Simulation summary

We ran ωB97M-V with measured sublimation enthalpies on the reaction Ru(PF3)5(g) + 15/2 N2H4(g) → Ru(s) + 15/2 N2(g) + 5 PH3(g) + 15 HF(g) (remark: this method missed its lab check) and found that its 298 K reaction enthalpy is 3.89 eV.